Calculated properties

Task: estimate the DFT-LDA result for ScB<sub>3</sub>N<sub>4</sub> (#25) (remark: doubtful: it includes the strain energy of another functional's geometry).
Answer: energy of formation -0.93 eV per atom

Task: estimate the DFT (PBEsol) result for cadmium copper oxide (CdCuO<sub>2</sub>) (#123).
Answer: energy of formation -0.75 eV per atom

Task: estimate the DFT (PBE) result for ordered Zn<sub>1.5</sub>Mg<sub>1.5</sub>N<sub>2</sub> (#10).
Answer: energy of formation -0.28 eV per atom

Q: What does SCAN give for tin silicide (SnSi<sub>13</sub>) (#146)?
A: The energy of formation is 0.04 eV per atom.